Within the study of a defect (r2SCAN, against HSE06's band edges, with one trapped carrier's self-interaction removed), Y on Te's site in TeSO4 [Cc] is found to have a defect formation enthalpy at mid-gap EF under the growth conditions most favourable to the defect of 1.64 eV.

Within the study of a defect (r2SCAN+rVV10, against HSE06's band edges), Cl_{i} in As4 In2 Mg1 Sn1 [I-42m] is found to have a defect formation enthalpy at mid-gap EF under the growth conditions most favourable to the defect of 2.64 eV and an interstitial formation energy at mid-gap (elemental reference) of 0.00 eV.

Pd_{i} in rhombohedral perovskite lanthanum aluminum oxide was studied in the study of a defect (r2SCAN, against HSE06's band edges), where its defect formation enthalpy at mid-gap EF under the growth conditions most favourable to the defect equals 6.79 eV and its interstitial formation energy at mid-gap (elemental reference) equals 6.79 eV.

Within the study of a defect (r2SCAN+rVV10, against HSE06's band edges), interstitial Ga in Ag2CdSiTeSe3 [Cm] is found to have a defect formation enthalpy at mid-gap EF under the growth conditions most favourable to the defect of 1.95 eV and an interstitial formation energy at mid-gap (elemental reference) of 1.19 eV.

Si_{i} in MgSiO3 (magnesium metasilicate) [Pbcn] was studied in the study of a defect (r2SCAN, against HSE06's band edges), where its defect formation enthalpy at mid-gap EF under the growth conditions most favourable to the defect equals 3.89 eV and its interstitial formation energy at mid-gap (elemental reference) equals 3.89 eV.

Interstitial Li in Rb2US4 [I4/mmm] was studied in the study of a defect (r2SCAN+rVV10, against HSE06's band edges), where its defect formation enthalpy at mid-gap EF under the growth conditions most favourable to the defect equals 0.55 eV and its interstitial formation energy at mid-gap (elemental reference) equals -1.67 eV.

Within the study of a defect (r2SCAN+rVV10, against HSE06's band edges, with one trapped carrier's self-interaction removed), As on Se's site in Mg4TeSe2S [P-4m2] is found to have a defect formation enthalpy at mid-gap EF under the growth conditions most favourable to the defect of 0.78 eV.

Na_{i} in Ga1 N1 O2 Zn2 [Cmc21] was studied in the study of a defect (r2SCAN, against HSE06's band edges), where its defect formation enthalpy at mid-gap EF under the growth conditions most favourable to the defect equals 1.91 eV and its interstitial formation energy at mid-gap (elemental reference) equals 0.64 eV.

Within the study of a defect (r2SCAN, against HSE06's band edges), Co_{Ge} in Ge3 Si13 [P1] is found to have a defect formation enthalpy at mid-gap EF under the growth conditions most favourable to the defect of 3.03 eV.

Sr on Hf's site in HfZrO4 [P-4m2] was studied in the study of a defect (r2SCAN, against HSE06's band edges), where its defect formation enthalpy at mid-gap EF under the growth conditions most favourable to the defect equals 0.43 eV.

Se_{i} in Al1 O6 Y3 [Cmc21] was studied in the study of a defect (r2SCAN, against HSE06's band edges), where its defect formation enthalpy at mid-gap EF under the growth conditions most favourable to the defect equals 4.64 eV and its interstitial formation energy at mid-gap (elemental reference) equals 4.64 eV.

C_{As} in NdAsO4 (neodymium orthoarsenate) [I41/amd] was studied in the study of a defect (r2SCAN+rVV10, against HSE06's band edges, with one trapped carrier's self-interaction removed), where its defect formation enthalpy at mid-gap EF under the growth conditions most favourable to the defect equals 2.41 eV.

Within the study of a defect (r2SCAN, against HSE06's band edges), Fe_{In} in Al3 In1 N4 [Cm] is found to have a defect formation enthalpy at mid-gap EF under the growth conditions most favourable to the defect of -0.08 eV.

Within the study of a defect (r2SCAN, against HSE06's band edges), Ga_{i} in As1 Be2 P3 Si2 [C2] is found to have a defect formation enthalpy at mid-gap EF under the growth conditions most favourable to the defect of 3.69 eV and an interstitial formation energy at mid-gap (elemental reference) of 3.37 eV.

H_{i} in As1 Rh1 Te1 [P213] was studied in the study of a defect (r2SCAN+rVV10, against HSE06's band edges), where its defect formation enthalpy at mid-gap EF under the growth conditions most favourable to the defect equals 1.44 eV.

Within the study of a defect (r2SCAN+rVV10, against HSE06's band edges), F_{i} in Ge2 Se1 Te1 [Pm] is found to have a defect formation enthalpy at mid-gap EF under the growth conditions most favourable to the defect of 0.83 eV and an interstitial formation energy at mid-gap (elemental reference) of -2.48 eV.

C on S's site in 15R-ZnS [R3m] was studied in the study of a defect (r2SCAN, against HSE06's band edges), where its defect formation enthalpy at mid-gap EF under the growth conditions most favourable to the defect equals 3.73 eV.

Cd_{In} in Cd1 In1 P1 S1 [R3m] was studied in the study of a defect (r2SCAN+rVV10, against HSE06's band edges), where its defect formation enthalpy at mid-gap EF under the growth conditions most favourable to the defect equals 0.63 eV.

O_{i} in galena (lead sulphide) [Fm-3m] was studied in the study of a defect (r2SCAN+rVV10, against HSE06's band edges), where its defect formation enthalpy at mid-gap EF under the growth conditions most favourable to the defect equals 1.43 eV and its interstitial formation energy at mid-gap (elemental reference) equals -0.70 eV.

Within the study of a defect (r2SCAN+rVV10, against HSE06's band edges), Ni on Ag's site in Ag2HgGeSe3S [Cm] is found to have a defect formation enthalpy at mid-gap EF under the growth conditions most favourable to the defect of 0.52 eV.

F_{i} in Ca2 O4 Zr1 [Pbam] was studied in the study of a defect (r2SCAN, against HSE06's band edges), where its defect formation enthalpy at mid-gap EF under the growth conditions most favourable to the defect equals 0.40 eV and its interstitial formation energy at mid-gap (elemental reference) equals -3.28 eV.

Within the study of a defect (r2SCAN, against HSE06's band edges), In_{Ni} in Ni1 Si64 [R-3m] is found to have a defect formation enthalpy at mid-gap EF under the growth conditions most favourable to the defect of 2.61 eV.

Sc on Si's site in SrSiO3 [Pm-3m] was studied in the study of a defect (r2SCAN, against HSE06's band edges), where its defect formation enthalpy at mid-gap EF under the growth conditions most favourable to the defect equals -1.14 eV.

Within the study of a defect (r2SCAN+rVV10, against HSE06's band edges), Cr_{Ga} in Ga7 In1 Sb8 [F-43m] is found to have a defect formation enthalpy at mid-gap EF under the growth conditions most favourable to the defect of 1.27 eV and a formation energy of the defect on its preferred site (Fermi level at midgap, most favourable chemical potentials) of 1.27 eV.